DFT results

DFT (r2SCAN) run on Sc2SnS4 (Pnma, orthorhombic) finished: density = 3.70 g/cm3, formation energy with respect to competing phases = 35 meV per atom, cohesion energy = 4.96 eV/atom
DFT (r2SCAN) run on Tl2WO6 (P2/c, monoclinic) finished: elastic shear modulus = 34 GPa, Young modulus = 92 GPa
r2SCAN+rVV10 run on Cs2ZnTe2 (Pccm, orthorhombic) finished: Wulff shape elongation = 1.64, Wulff shape flatness = 1.45, percentage of total facet area from the dominant form in the equilibrium morphology = 41 %, average surface energy of the equilibrium crystal shape = 0.20 J/m2, formation energy of a 5 nm nanoparticle = -0.995 eV/atom, sphericity Ψ of the equilibrium particle shape = 0.83
DFT (r2SCAN) run on CaMg2N2 (P-3m1, trigonal) finished: bulk modulus = 111 GPa
DFT (r2SCAN) run on ordered Mg0.7Zn0.3O (Pmmm, orthorhombic) finished: bulk modulus = 174 GPa
DFT (r2SCAN) run on AgVO3 (Pnma, orthorhombic) finished: E_f = -1.8 eV/atom
r2SCAN+rVV10 run on Mg2HgSe3 (Cc, monoclinic) finished: average volume per atom = 27 A^3/atom
r2SCAN+rVV10 run on MgHgCd2Se4 (I-42m, tetragonal) finished: Eb (hydrogenic donor) = 13.6 meV, effective donor Bohr radius aD = 47.8 Å, static dielectric constant for point-charge screening = 11.1